DFT results

HSE gives La2FeCoO6 (R-3) a lowest photon energy hν with α ≥ 10 μm⁻¹ of 3.672 eV, a R(589 nm) of 18.28 %, a refractive index at a wavelength of 589 nm of 2.494, an imaginary refractive index (589 nm) of 0.000, a refractive index at a wavelength of 193 nm of 1.833 and an imaginary refractive index (193 nm) of 0.813.

r²SCAN gives Na2LiSbSe4 (I-4, No. 82) a lowest photon energy hν with α ≥ 10 μm⁻¹ of 2.386 eV, a R(589 nm) of 23.44 %, a refractive index at a wavelength of 589 nm of 2.876, an imaginary refractive index (589 nm) of 0.042, a refractive index at a wavelength of 193 nm of 1.693 and an imaginary refractive index (193 nm) of 0.999.

LDA gives rhombohedral AgBiSe2 (at 1.5 GPa) a lowest photon energy hν with α ≥ 10 μm⁻¹ of 1.234 eV, a R(589 nm) of 66.58 %, a refractive index at a wavelength of 589 nm of 5.985, an imaginary refractive index (589 nm) of 4.780, a refractive index at a wavelength of 193 nm of 1.079 and an imaginary refractive index (193 nm) of 1.449.

r²SCAN gives GeS (P4/nmm) a lowest photon energy hν with α ≥ 10 μm⁻¹ of 1.246 eV, a R(589 nm) of 57.25 %, a refractive index at a wavelength of 589 nm of 5.136, an imaginary refractive index (589 nm) of 3.225, a refractive index at a wavelength of 193 nm of 1.017 and an imaginary refractive index (193 nm) of 1.881. In the lab, GeS (Pnma) shows a refractive index of 3.48 (at 589 nm).